Simulation summary

Compound  System  Functional  Remark  Result
dehydrated amorphous SiO2 with 1.4 free OH groups per nm² and strained, exposed Si atoms  MoCl5 adsorbed on a full inhibitor layer of aniline (bound by aniline → C6H6N* + H*; 1.4 per nm²), supercell area of 1.45 nm²  transition-state theory on optB88-vdW//r2SCAN+rVV10  not checked against measurements; one patch of a glass that a learned potential made; the slab has a lower form; with estimated vibrations  Arrhenius desorption activation energy of the intact molecule at 400 °C 1.14 eV; log10 of the rate constant for non-dissociative desorption in s⁻¹ at 250 °C 6.8; log10 of the rate constant for non-dissociative desorption in s⁻¹ at 400 °C 9.3; log10 of the rate constant for non-dissociative desorption in s⁻¹ at 550 °C 10.8
amorphous Al2O3 with 7.2 OH per nm²  1,3-diisopropylimidazol-2-ylidene adsorbed, 2.22 nm² cell  transition-state theory on optB88-vdW//r2SCAN+rVV10  not checked against measurements; one patch of a glass that a learned potential made; the slab has a lower form  Arrhenius desorption activation energy of the intact molecule at 250 °C 2.13 eV; log10 of the rate constant for non-dissociative desorption in s⁻¹ at 150 °C -6.4; log10 of the rate constant for non-dissociative desorption in s⁻¹ at 250 °C -1.5; log10 of the rate constant for non-dissociative desorption in s⁻¹ at 350 °C 1.8; log10 of the rate constant for non-dissociative desorption in s⁻¹ at 450 °C 4.1
amorphous Si3N4 surface with 4.3 NH2 nm⁻² and 4.3 NH nm⁻²  tetrakis(tert-butoxo)hafnium adsorbed on a full inhibitor layer of butanal (bound by butanal → C4H8O*; 0.9 per nm²), supercell area of 1.16 nm²  transition-state theory on optB88-vdW//r2SCAN+rVV10  not checked against measurements; crowded by its periodic images; one patch of a glass that a learned potential made; the slab has a lower form; with estimated vibrations  Arrhenius desorption activation energy of the intact molecule at 250 °C 1.75 eV; log10 of the rate constant for non-dissociative desorption in s⁻¹ at 150 °C 0.0; log10 of the rate constant for non-dissociative desorption in s⁻¹ at 250 °C 4.0; log10 of the rate constant for non-dissociative desorption in s⁻¹ at 350 °C 6.7
bare W(110)  dimethylbis(methylcyclopentadienyl)hafnium adsorbed on a full inhibitor layer of aniline (bound by aniline → C6H6N* + ½ H2; 2.0 per nm²), less one molecule per cell,, 1.48 nm² cell  transition-state theory on rev-vdW-DF2//r2SCAN+rVV10  not checked against measurements; with estimated vibrations  Arrhenius desorption activation energy of the intact molecule at 250 °C 1.28 eV; log10 of the rate constant for non-dissociative desorption in s⁻¹ at 150 °C 4.9; log10 of the rate constant for non-dissociative desorption in s⁻¹ at 250 °C 7.8; log10 of the rate constant for non-dissociative desorption in s⁻¹ at 350 °C 9.8
Ru (0001), bare  RuO4 adsorbed on a full inhibitor layer of isopropanol (bound by iPrOH → C3H7O* + ½ H2; 3.8 per nm²), less one molecule per cell,, supercell area of 1.57 nm²  transition-state theory on rev-vdW-DF2//r2SCAN+rVV10  not checked against measurements; with estimated vibrations  Arrhenius desorption activation energy of the intact molecule at 250 °C 4.08 eV; log10 of the rate constant for non-dissociative desorption in s⁻¹ at 150 °C -30.9; log10 of the rate constant for non-dissociative desorption in s⁻¹ at 250 °C -21.5; log10 of the rate constant for non-dissociative desorption in s⁻¹ at 350 °C -15.3
amorphous HfO2 with 6.7 OH per nm²  HfI4 adsorbed, 1.19 nm² cell  transition-state theory on rev-vdW-DF2//r2SCAN+rVV10  not checked against measurements; one patch of a glass that a learned potential made  Arrhenius desorption activation energy of the intact molecule at 250 °C 2.28 eV; log10 of the rate constant for non-dissociative desorption in s⁻¹ at 150 °C -9.0; log10 of the rate constant for non-dissociative desorption in s⁻¹ at 250 °C -3.8; log10 of the rate constant for non-dissociative desorption in s⁻¹ at 350 °C -0.3; log10 of the rate constant for non-dissociative desorption in s⁻¹ at 450 °C 2.3